triclinic manganese tribromide in P-1, no. 2 / r2SCAN+rVV10 / electron band mass: 3.66 m_0
cubic KCeNiAcO6 in F-43m, no. 216 / HSE06 / calculated band-gap energy: 2.83 eV
tetragonal KMgP in P4/nmm, no. 129 / r2SCAN+rVV10, with polar phonons by Feynman's polaron / m_pol* (large hole polaron): 1.562 m_0
rhombohedral CdIn3 in R-3m, no. 166 / r²SCAN / ρ: 7.34 g/cm^3 / cohesive energy per atom: 2.05 eV atom⁻¹ / density of states at the Fermi level: 0.40 per eV per atom
tetragonal KHBr2 in I4/mcm, no. 140 / HSE06 / magnetization M: 0.00 μB per atom
AuCrGeS4 in P2/m / r²SCAN / site magnetic moment (max.): 2.61 Bohr magnetons / magnetization: 0.00 T / FM stabilisation energy against the most favourable competing order: -50 meV per magnetic atom
trigonal ZrNbO3(PO4) in P-3, no. 147 / r²SCAN / high-frequency dielectric constant: 2.91 / frequency of the lowest-lying optical mode: 40 1/cm / ω_max(Γ) with LO–TO splitting: 1161 1/cm / greatest of the three principal refractive indices: 1.72 / maximum principal value of the zirconium Born effective charge tensor: 6.81 e
RbNaZnTe2 in C2/c / r2SCAN+rVV10 / static εr: 9.4
AsTe in R-3m / r2SCAN+rVV10 / magnetization M: 0.00 μB per atom
orthorhombic PrRuC2 in Amm2, no. 38 / PET-OMat, quasi-harmonic to first order (on a structure that the potential relaxed and DFT didn't) / MLIP-predicted CLTE at room temperature, averaged over the three axes: 10.4 10⁻⁶/K / Grüneisen γ (300 K, ML potential): 2.25 / axial thermal expansivity along a at room temperature using a machine-learned force field: 17.8 10⁻⁶/K / linear thermal expansion coefficient along the b axis at room temperature from a machine-learned potential: -19.7 10⁻⁶/K / MLIP-predicted c-axis CTE at room temperature: 33.1 10⁻⁶/K
tetragonal SrAl2Te4 in I422, no. 97 / r2SCAN+rVV10 / electron DOS mass: 0.30 m_0 / m*e along the lightest axis: 0.27 m_0 / largest principal value of the conduction-band effective mass tensor: 0.33 m_0 / interband spacing to the next-higher band at the electron band edge: 1.61 eV / DOS effective mass md* for holes: 1.25 m_0 / effective hole mass mh* along the direction of smallest mass: 0.41 m_0
monoclinic sodium antimonate in P2/m, no. 10 / r²SCAN / magnetization M: 0.00 μB per atom